crystal & symmetry & case & theory & remark & result \\
\hline
In2B2PAs3 & Cm & (010) surface, 5.6 Å film & HSE06 hybrid DFT & - & ionization energy 5.23 eV \\
MgPtPdAl & F-43m, cubic & - & r2SCAN meta-GGA & - & formation energy -0.93 eV atom⁻¹ \\
Ba6Ni5O15 & R32, rhombohedral & Ag_Ni defect (site 2 of 3), 1 of 5 replaced & HSE06 hybrid DFT & doubtful & calculated largest gap near E_F 1.780 eV \\
ZrTaCr2O8 & Cmmm & neutral O vacancy (next to 2 Cr and 1 Zr), 24-atom cell & DFT (PBEsol) & - & DOS within ~0.4 eV of E_F 0.173 states/eV per atom; DOS spin polarization near E_F 98.10 %; total magnetic moment per cell 12 μ_B; largest local spin magnetic moment μ_spin 2.395 μ_B \\
In3GaTe3Se & Cm & - & PET-OMat-S (machine-learned potential) & - & formation energy -0.35 eV atom⁻¹ \\
Mg2LaZn2 & - & thin (100)-oriented layer, slab thickness of about 9 Å, indexed in the ordered cell, La atoms nearest the surface replaced with Ce & LDA+SOC & - & magnetization M 0.11 μB per atom \\
PtNi3(100) slab & I4/mmm, tetragonal & 3.6 Å thick layer & HSEsol & doubtful: the cells may be in different spin or electronic states, so their differences needn't come from the stated change & workfunction 4.91 eV \\
CaMgSb2 & - & thin (100)-oriented layer, thickness ≈ 9 Å, indexed as {100} in the underlying tetragonal cell, Zn substituted for the outermost Mg & r2SCAN meta-GGA & - & EA 4.00 eV \\